Computed values

Crystal, Symmetry, System, Theory, Remark, Result, experimental value
(100)-oriented tetragonal Sc2Ni2Sn surface, "P4/mbm, #127", film 10.5 angstroms in thickness, r2SCAN, -, workfunction 3.16 eV, -
cubic Al4AsSb3, "P-43m, #215", -, PET-OMat-S (machine-learned potential), -, bulk modulus B 52 GPa, -
monoclinic PbSi5C6, "Cm, #8", -, r2SCAN, -, volume 11.4 A^3/atom, -
(100)-oriented rutile WO2 surface, "P42/mnm, #136", film 12.5 angstroms in thickness, PBE, -, D(E) averaged from about 0.2 eV below to about 0.2 eV above EF 0.299 states/eV per atom, -
trigonal Ga4SeS3, "P3m1, #156", "neutral antisite Ga on the Se sublattice (GaSe), 32-atom supercell at -0.8% equibiaxial strain parallel to (0001), pure elements as reservoirs", PBE, doubtful: it includes the strain energy of another functional's geometry, energy of formation 2.86 eV, -
(010)-oriented monoclinic CuAl3 surface, "C2/m, #12", film 4.2 angstroms in thickness, PBE, -, workfunction 4.17 eV, -
A-La2O3, -, "F substituting for O (FO) (6-fold site), +1% biaxial strain in the (0001) plane, 1/18 doping", PBE, -, a 3.977 Å; c-axis length 6.115 Å; average bond length at the dopant site (6 nearest neighbors) 2.851 Å; volumetric strain based on volume per atom 0.117 %, -
orthorhombic NbW2MoS8, "Pmm2, #25", -, PBE+D3(BJ), -, D(E) averaged from about 0.4 eV below to about 0.4 eV above EF 0.228 states/eV per atom, -
altaite (PbTe), -, "neutral Te monovacancy (VTe), supercell size: 32 atoms", PBEsol, -, average outward displacement of the defect's nearest neighbors -0.114 Å; maximum host-atom displacement 0.518 Å, -
trigonal PdNi2, "P-3m1, #164", -, MEAM (force field), -, bulk modulus B 187 GPa, -
shandite-type Rh3Pb2Se2, -, "neutral antisite Rh on the Pb sublattice (RhPb) (8-fold site), supercell size: 28 atoms", PBEsol, -, D(E) averaged from about 0.4 eV below to about 0.4 eV above EF 0.664 states/eV per atom, -
SnSi4, Cm, "neutral O interstitial, 30-atom cell, Si-rich", MACE-MPA-0 (machine-learned potential), -, energy of formation -2.84 eV, -
trigonal HfTiVN3, "P3m1, #156", -, r²SCAN+rVV10, doubtful: it includes the strain energy of another functional's geometry, heat of formation -1.70 eV/atom, -
B2 ScRu, Pm-3m, -, PBEsol, -, D(E) averaged from about 0.4 eV below to about 0.4 eV above EF 0.841 states/eV per atom; Voigt–Reuss–Hill shear modulus 57.66 GPa; Hill-averaged Young's modulus 154.0 GPa; stiffness matrix element C11 261.5 GPa; stiffness matrix element C12 103.7 GPa; stiffness matrix element C44 46.64 GPa, Young's modulus = 155 GPa (B2)
monoclinic NbWSe2S2, "Pm, #6", -, GFN1-xTB (tight binding), -, calculated energy band gap 0.00 eV, -
(001)-oriented trirutile Li2TiF6 surface, -, film 8.9 angstroms in thickness, LDA, -, calculated minimum direct energy gap 4.777 eV, -
trigonal InGa3S4, "P3m1, #156", "Sb substituting for S (SbS) (site 1 of 4), substituted fraction x = 1/16", PBEsol+D3, "doubtful: the moment doesn't fit the electron count, so bands are partly filled on this k-mesh", net spin magnetisation per cell 0.556 Bohr magnetons; largest single-site spin moment (m_max) 0.139 Bohr magnetons, -
CrMoCN, P3m1, -, r2SCAN, doubtful, D(E) averaged from about 0.4 eV below to about 0.4 eV above EF 0.467 states/eV per atom, -
Ta, -, "(110) film, about 9 Å thick", PBEsol, -, D(E) averaged from about 0.2 eV below to about 0.2 eV above EF 1.316 states/eV per atom, -
monoclinic SnSSe, "P21/m, #11", -, PET-OMat-S+D3(BJ) (machine-learned potential), -, volume 24.3 A^3/atom, -
(11-20)-oriented rhombohedral SnGe3 surface, "R3m, #160", H-terminated 12.7 Å slab, PBE, -, E_vac − E_CBM 4.18 eV, -
hcp Al, -, "neutral single vacancy (VAl), 36 atoms per supercell, pure elements as reference", PBE+D3(BJ), doubtful: it includes the strain energy of another functional's geometry, energy of formation 0.81 eV, Al (Fm-3m): vacancy formation energy = 0.7 eV
baddeleyite-type HfO2, -, -, rVV10, -, calculated largest energy gap near the Fermi level 3.975 eV; calculated E_gap (HOMO-LUMO) 3.975 eV, "band gap = 6.0 eV (monoclinic, approximate)"
tetragonal Ni2Cu3, "I4/mmm, #139", -, PBE, doubtful, D(E) averaged from about 0.2 eV below to about 0.2 eV above EF 0.824 states/eV per atom, -
(010)-oriented monoclinic TiGeSi surface, "P21/c, #14", film 4.9 angstroms in thickness, PBE, -, D(E) averaged from about 0.2 eV below to about 0.2 eV above EF 0.640 states/eV per atom, -
monoclinic SnSi4C2Ge3, "Cm, #8", "neutral Si monovacancy (VSi) (site 3 of 4), 30 atoms per supercell, pure elements as reference", r2SCAN, -, energy of formation 3.13 eV, -
(010)-oriented monoclinic ScCu3In2O6 surface, "C2/m, #12", film 9.8 angstroms in thickness, PBEsol, -, VBM depth below vacuum 4.46 eV, -
In3GaSe3S, Cm, -, r²SCAN+D4, doubtful: it includes the strain energy of another functional's geometry, heat of formation -0.67 eV/atom, -
GeTe, P63/mmc, "(10-10) surface, 7.4 Å film", PBE, -, E_vac − E_CBM 4.05 eV, "GeTe (R3m): electron affinity = 4.2 eV (2e+20 carriers per cm³, from Al-Al2O3-GeTe junction, tunnelling)"
orthorhombic SnGeSi, "Ima2, #46", -, PBEsol, -, D(E) averaged from about 0.2 eV below to about 0.2 eV above EF 0.095 states/eV per atom, -
orthorhombic TaMo2, "Fmmm, #69", -, EAM (force field), -, volume 16.3 A^3/atom, -
MgCdSe2, P3m1, "(11-20) surface, 6.5 Å film", AM05, doubtful: it includes the strain energy of another functional's geometry, surface energy per unit area 0.38 J/m^2, -